Simulation summary

Calculations on a neutral C vacancy in Ti2CN (space group P4/mmm) (32-atom cell) with GGA-PBEsol yield an electronic density of states near the Fermi level (within about 0.4 eV) of 0.317 states/eV per atom.

Calculations on the (112̄0) face of ordered Na₀.₅Li₀.₅Cl (space group R3̄m) (7.5 Å thick film) with PBE+D3(BJ) yield an ionisation energy of 6.60 eV.

With MACE-MPA-0+D3(BJ) (machine-learned potential), we obtain for ScInAl2O6 (space group Cm) a compression modulus of 157 GPa.

Calculations on the (010) face of ordered HgS₀.₅Se₀.₅ (space group Cm) (6.4 Å thick film) with GGA-PBEsol yield an electron affinity of 4.47 eV.